Calculations on YCo2BGe(100) surface (#107) (7.4 Å thin film) with PBEsol yield an average DOS within approximately ±0.2 eV of the Fermi level of 0.511 states/eV per atom.

Calculations on the (10-10) surface of C14 TiCr2 (P63/mmc) (8.4 Å film) with r2SCAN+rVV10 yield a calculated band gap of 0.0 eV.